Calculated properties

ordered Mg0.5Cd0.25Zn0.25O in P3m1, no. 156 was studied in HSE06@PBE, where its calculated band gap equals 2.4 eV.